r²SCAN predicts that BaCu3Zn (P2_1/m) has an interband ε_2 at 3 eV of 7.6 and an interband ε_2 at 5 eV of 4.1.
r2SCAN+U predicts that CaCr(CO3)2 (P-1) has a shear elastic modulus of 35.6 GPa, an elastic modulus of 93.6 GPa, a Poisson's ratio σ of 0.31, a volumetric mass density of 3.14 g/cm³, a bulk modulus B of 75.7 GPa and an elastic anisotropy index Aᵁ of 2.3.
r²SCAN predicts that Eu2BN2Cl (R-3m) has a Re(ε) at 633 nm of 3.5 and an Im(ε) at 633 nm of 3.3.
r2SCAN+rVV10 predicts that Sr2Pd3Sb3 (Immm) has a strontium 4d density of states at the Fermi energy per eV per strontium atom of 0.19, a palladium 4d density of states at the Fermi energy per eV per palladium atom of 0.21, an antimony 5s density of states at the Fermi energy per eV per antimony atom of 0.025 and an antimony 5p density of states at the Fermi energy per eV per antimony atom of 0.33.